First-principles data

Within PET-MAD-S 1.6 (machine-learned potential), BaMg2Cu2 (I4/mmm) is found to have a volume of 23.5 Å³ per atom.

Ga2AlPSb2 (I-4m2) (on the lattice of Ga2AlAsSb2) was studied in OFR2, where its density of states within about 0.2 eV of the Fermi level equals 0.380 states/eV per atom.

Within PET-OMat-S (machine-learned potential), alpha-Al (-3.6% uniaxial deformation along [111]) is found to have an energy relative to the unstrained cell of 5.671 meV/atom and a uniaxial stress, positive in tension of -3.078 GPa.

Within HSE06+D3, ZrS2 (P6_3mc) ((0001) biaxial strain, ε = -3%) is found to have a lowest optical phonon at the zone centre (negative if imaginary) of 15.94 cm⁻¹.

Within revTPSS, La2RuRhGe2 (P-4m2) is found to have a volume of 21.2 Å³ per atom.

PtIr2Cu3 (P-6m2) ((0001) biaxial strain, ε = +1.5%) was studied in optB88-vdW, where its volume equals 14.0 Å³ per atom.

Within r2SCAN, Ca2MgVO4 (Cmmm) (remark: not the ground state) is found to have a mean electron effective mass of 0.36 electron masses.

Se (P3_221) was studied in PBEsol+D3 (remark: doubtful: it includes the strain energy of another functional's geometry), where its energy relative to the P3121 structure equals 74.00 meV/atom.